Simulation summary

crystal & system & theory & remark & result \\
\hline
zircon-type hafnium silicate & Ti–N defect pair (Ti$_{\mathrm{Hf}}$–N$_{\mathrm{O}}$), charge -1, atom: Hf with 7 O at 2.10 to 2.30 Å and 1 N at 2.25 Å, 2.2 Å from the defect & PBEsol ΔSCF on r²SCAN geometries & such values missed their lab check, which had only other elements; the frozen core may make Hf's shifts 10 to 20% too large & Hf 4f core-level binding energy shift from the defect-free crystal -0.58 eV \\
interface model of orthorhombic Hf$_{0.5}$Zr$_{0.5}$O$_2$(100) on a-SiO$_2$ & Hf atom (bonded to 6 O at 1.99 to 2.59 Å and 1 H at 2.03 Å; bonded to the added H; 0.8 Å into the orthorhombic Hf0.5Zr0.5O2 from the interface) at an O vacancy with added 2 H (charge +2; at the interface) in a stack & r²SCAN ΔSCF on HSE06 geometries & atoms' shifts narrowly missed their lab check; one small model of the interface; the alloy is an ordered stand-in; the frozen core made Hf's shifts 21% too large in test molecules & Hf 4f CLS vs. the same atom with the defect absent 0.35 eV \\